DFT results

monoclinic Cu3Se2 (Cm), neutral Cu_{Se} defect, 30-atom cell; PBEsol; average outward relaxation of the first-neighbor shell around the defect 0.001 angstrom; maximum host-atom displacement 0.210 angstrom